1. AlIn2N3 in #71, at the lattice parameters of Sc2AlN3: HSE06 hybrid DFT calculated minimum direct band gap 3.009 eV
2. ordered In0.75Ga0.25Te0.25Se0.75 in #156, ε_biax = +1.2% in the (0001) plane: HSE06 hybrid DFT (remark: doubtful: the step to a band edge, which was taken from another method's bands, may not hold here) calculated minimum direct band gap 0.497 eV